Computed values

hybrid DFT (HSE06) predicts that a Ga dangling bond with three N back-bonds and added SH near the SiO2 interface on the polar faces of GaN (0.6 Å deep in GaN, interface 1, Ga-face (0001) GaN/SiO2) (remark: one site in one model; the site was built around H, so may be tight; a lower structure may be missing; the passivant also bonds to other atoms; a nearby site is lower; a lower state of another sort isn't counted; its depth differs with its charge; not checked against measurements) has a passivation reaction energy (negative if exothermic) exchanging atoms with orthorhombic S8 and H2 molecules (Fermi level at mid-gap of GaN) of -0.10 eV and a passivation reaction energy (negative if exothermic) from H2S, releasing 1/2 H2 (Fermi level at mid-gap of GaN) of 0.32 eV.